According to HSE06 at r2SCAN's lattice, Si on C's site next to Si on C's site in 4H-SiC (space group P63mc) (4H polytype, charge +2, Cs symmetry, local vibrational mode: the 3rd highest of 3, in a phonon gap) (remark: its lab check passed, but had no case like this) has a harmonic frequency ω of 655 cm-1.
According to r²SCAN, vacancy-compensated, anion-doped Pca2₁ HfO₂ with N on 3.12% of anion sites and 1.56% of O sites empty ((111) film at +2% biaxial strain (Hf₃₂O₆₁N₂ cell), homogeneous reversal with exchange of polar and spacer layer roles) (remark: not checked against measurements; another path to the same state is lower) has a ferroelectric switching barrier of 60.4 meV per formula unit.
At the r2SCAN molecular dynamics level, the recoil ejection of AlBr2 from the surface of initially bare Al(110), then modified (added Br: 8.9 per nm²) (kick along the outward normal to the group AlBr2 as a whole, which has 2 Al-Br bonds to the surface and whose Al lies 1.16 Å below the highest atom, 0.90 nm² cell at 0 K, one trajectory after a recoil of 2.983 eV, the departing fragment being the kicked atoms with any ligands that hung on them, less any that have broken away) shows a Δz(t = 31.23 fs) of the outgoing fragment of 0.53 Å, a Δz(t = 66.3 fs) of the outgoing fragment of 1.00 Å and a Δz(t = 128.63 fs) of the outgoing fragment of 1.51 Å.
According to rev-vdW-DF2, an ordered monolayer of the amine C8H19N (R-NH2 → RNH2*, R = octyl) on bare Ir(111) (3.93 molecules per nm², 1 per cell) (remark: not checked against measurements) has a work function of the bare surface of 5.78 eV.
According to PBEsol at r2SCAN's lattice, a pair made of oxygen-site nitrogen and oxygen-site fluorine (N_O–F_O) in hexagonal La₂O₃ (space group P3̄m1, no. 164) (charge -2, at a 6-fold site of O and a 4-fold site of O, C1 symmetry, local vibrational mode: the only one) (remark: its lab check passed, but had no case like this; may lie within the host's longitudinal optical band) has a harmonic frequency calculated in the 70-atom host supercell with one k-point of 565 cm-1.
According to r²SCAN, a Ga atom (bonded to 5 O; 2.82 Å from the defect) at interstitial H (charge -1; as H on metal; nearest metals Ga at 1.5 Å, In at 2.7 Å, Ga at 2.8 Å, Ga at 3.5 Å and Ga at 3.6 Å) in amorphous oxide of In and Ga in the atomic ratio 1:2 (remark: such values missed their lab check; a learned potential made the glass; usually not the lowest form at this charge; includes a lasting rearrangement of the glass) has a ⁷¹Ga quadrupole coupling constant (C_Q) of 16.4 MHz and a quadrupolar asymmetry parameter ηQ of 0.62.
According to r2SCAN+rVV10, a 4-atom palladium nucleus on the surface of monolayer MoSe₂ (minimum-energy piled-up or vertical arrangement) has a shortest Pd-Pd internuclear distance in the cluster of 2.62 Å, a nearest-neighbor distance to a surface Se atom of 2.36 Å, a Q_Bader of the cluster of 0.02 e, a μ_spin(cluster), Hirshfeld of 0.0 μB and an E_adh (vs. isolated cluster at its as-adsorbed geometry, positive if bound) of 4.25 eV.
At the rev-vdW-DF2 level, the surface reaction AlI₃* → AlI₂* + I* over Al₃Sc(111) (Al/Sc termination) at an acac coverage of 2.5 per nm² (2.03 nm² cell, acac: acetylacetonate) (remark: the layer rearranges into a higher form than its reference, and a lower one may exist) shows an Al-I bond length in the transition state (breaking bond) of 3.28 Å, a ν_imag of the transition state (magnitude, slab frozen) of 15 cm-1, a transition-state net Bader charge of the adsorbate of -1.09 e and a zero-point energy correction to the forward activation energy of 0.00 eV.